ordered PbZnS0.5Se1.5 (#6), lattice parameters set to Pb2Cd2SSe3 values
functional: PBEsol
average nearest-neighbor distance: 2.618 angstrom
avg. NN distance at the Zn site (6 neighbors): 2.799 angstrom

half-Heusler IrNbGe, +3% axial strain along [111] at fixed cross-section
functional: r2SCAN
average nearest-neighbor distance: 2.608 angstrom
smallest first-neighbour distance of germanium: 2.608 angstrom
maximum first-shell bond length around germanium: 2.651 angstrom

CoSiN2 (P63/mmc), on the lattice of CoCN2
functional: r2SCAN
average nearest-neighbor distance: 1.648 angstrom
avg. NN distance at the Si site (2 neighbors): 1.576 angstrom

NbSiAs (#129), lattice parameters set to NbSiSb values
functional: r2SCAN
average nearest-neighbor distance: 2.710 angstrom
avg. NN distance at the As site (9 neighbors): 3.026 angstrom

Y3CuSnS7 (P63), +3% biaxial strain in the (0001) plane, other dimensions held
functional: r2SCAN
average nearest-neighbor distance: 2.435 angstrom
smallest first-neighbour distance of copper: 2.231 angstrom
maximum first-shell bond length around copper: 2.231 angstrom

ordered Mg0.5Zn0.5Te (#122), under biaxial strain of +1% in the (110) plane, other dimensions fixed
functional: HSE06
average nearest-neighbor distance: 2.716 angstrom
smallest first-neighbour distance of zinc: 2.686 angstrom
maximum first-shell bond length around zinc: 2.692 angstrom

Ag2Cs3Cl2Br3 (#139), +2% axial strain along [110] at fixed cross-section
functional: r2SCAN
average nearest-neighbor distance: 3.064 angstrom
smallest first-neighbour distance of bromine: 2.655 angstrom
maximum first-shell bond length around bromine: 3.994 angstrom

WZ AlAs, -3.6% axial strain along [0001] at fixed cross-section
functional: r2SCAN
average nearest-neighbor distance: 2.415 angstrom
smallest first-neighbour distance of arsenic: 2.415 angstrom
maximum first-shell bond length around arsenic: 2.434 angstrom

Ga2AlAu3O6 (#12), lattice parameters set to Ag3AlGa2O6 values
functional: PBEsol
average nearest-neighbor distance: 1.975 angstrom
avg. NN distance at the Au site (2 neighbors): 2.089 angstrom

TiSn2S2Se4 (#164), under biaxial strain of +3% in the (0001) plane, other dimensions fixed
functional: r²SCAN+D3(BJ)
average nearest-neighbor distance: 2.646 angstrom
smallest first-neighbour distance of selenium: 2.709 angstrom
maximum first-shell bond length around selenium: 2.710 angstrom

PdYP (#194), lattice parameters set to LaPdP values
functional: PBEsol
average nearest-neighbor distance: 2.674 angstrom
avg. NN distance at the Y site (12 neighbors): 3.142 angstrom

orthorhombic WO3 (#60), external pressure of 12 GPa
functional: HSE06
remark: doubtful: two programs disagree under PBEsol
average nearest-neighbor distance: 1.774 angstrom
smallest first-neighbour distance of tungsten: 1.749 angstrom
maximum first-shell bond length around tungsten: 2.072 angstrom

GaAlPBi (P-4m2), on the lattice of GaAlPSb
functional: r2SCAN
average nearest-neighbor distance: 2.462 angstrom
avg. NN distance at the Bi site (4 neighbors): 2.637 angstrom

Lu4Ba3O9 (#155), [11-20], [1-100] shear strain component = +5.4%
functional: r2SCAN
average nearest-neighbor distance: 2.262 angstrom
smallest first-neighbour distance of oxygen: 2.128 angstrom
maximum first-shell bond length around oxygen: 2.386 angstrom

Si7C (Amm2), +3.38% shear strain between [100] and [001]
functional: r2SCAN
average nearest-neighbor distance: 2.136 angstrom
smallest first-neighbour distance of carbon: 1.993 angstrom
maximum first-shell bond length around carbon: 2.188 angstrom

Ga2Cd2S5 (#164), lattice parameters set to Mg2Ga2S5 values
functional: HSE06+D3
average nearest-neighbor distance: 2.353 angstrom
avg. NN distance at the Cd site (6 neighbors): 2.627 angstrom

GeSe (#11), lattice parameters set to SnSe values
functional: rVV10
average nearest-neighbor distance: 2.604 angstrom
avg. NN distance at the Ge site (3 neighbors): 2.714 angstrom

AlZn3Cd2 (#166), lattice parameters set to Mg2Zn3Al values
functional: r2SCAN
average nearest-neighbor distance: 2.754 angstrom
avg. NN distance at the Cd site (16 neighbors): 3.089 angstrom

Cu2BaTe2 (#164), lattice parameters set to SrCu2Te2 values
functional: HSE06
average nearest-neighbor distance: 2.779 angstrom
avg. NN distance at the Ba site (12 neighbors): 3.531 angstrom

Au3Ni (#123), under biaxial strain of -4.5% in the (001) plane, other dimensions fixed
functional: r2SCAN
average nearest-neighbor distance: 2.623 angstrom
smallest first-neighbour distance of gold: 2.566 angstrom
maximum first-shell bond length around gold: 2.838 angstrom

Cu2AgAsTe4 (#121), under biaxial strain of +1.6% in the (001) plane, other dimensions fixed
functional: r2SCAN
average nearest-neighbor distance: 2.622 angstrom
smallest first-neighbour distance of tellurium: 2.580 angstrom
maximum first-shell bond length around tellurium: 2.808 angstrom

In4CsBr5 (#87), lattice parameters set to CsIn4I5 values
functional: r2SCAN
average nearest-neighbor distance: 3.133 angstrom
avg. NN distance at the Br site (6 neighbors): 3.576 angstrom

K4GaBr5 (I4), +3% biaxial strain in the (001) plane, other dimensions held
functional: r2SCAN
average nearest-neighbor distance: 3.177 angstrom
smallest first-neighbour distance of gallium: 2.746 angstrom
maximum first-shell bond length around gallium: 3.337 angstrom

CuYOS (#129), lattice parameters set to YCuOSe values
functional: PBEsol
average nearest-neighbor distance: 2.326 angstrom
avg. NN distance at the S site (4 neighbors): 2.419 angstrom

K3In2Br5 (I4/mmm), +2.25% shear strain between [110] and [001]
functional: HSE06
average nearest-neighbor distance: 3.332 angstrom
smallest first-neighbour distance of potassium: 3.327 angstrom
maximum first-shell bond length around potassium: 3.344 angstrom

AuRbC2 (#123), -4.5% axial strain along [001] at fixed cross-section
functional: r2SCAN
average nearest-neighbor distance: 1.884 angstrom
smallest first-neighbour distance of carbon: 1.215 angstrom
maximum first-shell bond length around carbon: 1.215 angstrom

Al2Ti6C (#123), lattice parameters set to Ti6Ga2C values
functional: r2SCAN
average nearest-neighbor distance: 2.411 angstrom
avg. NN distance at the Al site (12 neighbors): 2.887 angstrom

InMn2SbO6 (#146), lattice parameters set to Mg2InSbO6 values
functional: r2SCAN
average nearest-neighbor distance: 1.994 angstrom
avg. NN distance at the Mn site (6 neighbors): 2.173 angstrom

2H-WS2 (#194), [0001], [1-100] shear strain component = +2.25%
functional: HSE06+D3
average nearest-neighbor distance: 2.390 angstrom
smallest first-neighbour distance of sulfur: 2.390 angstrom
maximum first-shell bond length around sulfur: 2.392 angstrom

Zn2CdRbKSe4 (#8), lattice parameters set to KRbMgZn2Se4 values
functional: r2SCAN
average nearest-neighbor distance: 2.691 angstrom
avg. NN distance at the Cd site (10 neighbors): 3.102 angstrom

GeSe2 (#186), lattice parameters set to SnSe2 values
functional: r²SCAN+rVV10
average nearest-neighbor distance: 2.638 angstrom
avg. NN distance at the Ge site (6 neighbors): 2.639 angstrom

Sr2PtSe (R-3m)
functional: r2SCAN
average nearest-neighbor distance: 3.100 angstrom
cell length a: 4.379 angstrom
c: 21.66 angstrom
avg. NN distance at the Sr site (6 neighbors): 3.106 angstrom